First-principles data

hybrid DFT (HSE06) predicts that RaAg<sub>2</sub>SnSe<sub>4</sub>(010) surface (space group I222) (11.3 Å thick layer) has an electron affinity of 3.87 eV. rev-vdW-DF2 predicts that ordered Al<sub>0.5</sub>In<sub>0.25</sub>Ga<sub>0.25</sub>Se<sub>0.5</sub>S<sub>0.5</sub> (space group Cm) has a formation enthalpy of -0.69 eV/atom. r²SCAN+rVV10 gives a neutral O interstitial in YScO<sub>2</sub> (space group R-3m) (28-atom supercell) a total magnetization of the cell of 0.074 μ_B and a largest local spin magnetic moment μ<sub>spin</sub> of 0.021 μ_B. rVV10 gives neutral Bi on the Se site (next to 6 Ba) in Ba<sub>2</sub>Bi<sub>2</sub>Se<sub>5</sub> (space group P-3m1) (36-atom supercell) a computed highest occupied to lowest unoccupied eigenvalue gap of 0.000 eV. DFT (r2SCAN) predicts that half-Heusler TiCoAs has an arithmetic mean of the Voigt and Reuss shear moduli of 99.72 GPa, a VRH Young's modulus of 252.1 GPa, a c<sub>11</sub> of 305.5 GPa, a c<sub>12</sub> of 114.5 GPa, a c<sub>44</sub> of 102.6 GPa and a Hill-averaged Poisson ratio of 0.264. hybrid DFT (HSE06) gives Mg<sub>2</sub>PdAu<sub>8</sub> (space group C2/m) a computed VBM–CBM gap of 0.00 eV. r²SCAN+rVV10 predicts that a neutral Pb vacancy (site 1 of 2) in Pb2CdSSe2 (space group Imm2) (30-atom cell, from the pure elements) has a defect formation energy of 2.31 eV. revTPSS predicts that a neutral Zr interstitial in Zr<sub>3</sub>TiWSi<sub>3</sub> (space group P-6c2) (relative to the pure elements, supercell of 32 atoms) (remark: doubtful: it includes the strain energy of another functional's geometry) has a defect formation energy of 3.64 eV. EV93 gives TiAuAl(110) surface (space group F-43m) (6.4 Å thick layer) a computed VBM–CBM gap of 0.00 eV. hybrid DFT (HSE06) predicts that La-site Sr (site 1 of 2) in MgLa<sub>3</sub>In<sub>12</sub> (space group P4/mmm) (1 in every 6 substituted) has a substitution energy E<sub>sub</sub> of 1.14 eV. DFT (PBEsol) gives the (110) surface of monoclinic ZrO2 (space group P21/c) (10.9 Å film) an IP of 5.91 eV. DFT (r2SCAN) gives GaAl<sub>4</sub>N<sub>2</sub>As<sub>3</sub> (space group R3m) a density of electronic states g(E) within roughly 0.2 eV on either side of the Fermi level of 0.057 states/eV per atom. hybrid DFT (HSE06) gives a neutral Rh vacancy (site 2 of 3) in V3Rh5 (space group Amm2) (32-atom cell) (remark: doubtful: the cells may be in different spin or electronic states, so their differences needn't come from the stated change) a density of electronic states g(E) within roughly 0.4 eV on either side of the Fermi level of 0.510 states/eV per atom and a total magnetization of the cell of 15.77 μ_B. DFT (r2SCAN) predicts that Hg<sub>2</sub>Mg<sub>2</sub>BeSe<sub>3</sub>Te<sub>2</sub> (space group Cm) has a median photon energy hν for optical transitions of 4.853 eV and an energy of mixing ΔE<sub>mix</sub> (reference states: Hg<sub>2</sub>Be<sub>3</sub>Se<sub>3</sub>Te<sub>2</sub> and Hg<sub>2</sub>Mg<sub>3</sub>Se<sub>3</sub>Te<sub>2</sub>, both in space group Cm) of 26.38 meV/atom. hybrid DFT (HSE06) gives CsF<sub>2</sub> (space group I4/mmm) a computed largest energy gap near the Fermi level of 3.660 eV and a computed highest occupied to lowest unoccupied eigenvalue gap of 3.660 eV. DFT (r2SCAN) predicts that Sc<sub>2</sub>Te<sub>3</sub> (space group R-3c) has a hole effective mass (harmonic mean over directions) of 0.189 m_0.